| Formula | Symmetry | Theory | Interchain binding energy [meV/Å] | Interchain E_b (no vdW correction) [meV/Å] |
|---|---|---|---|---|
| VF5 | Pnma | r2SCAN+rVV10 | 109 | 33 |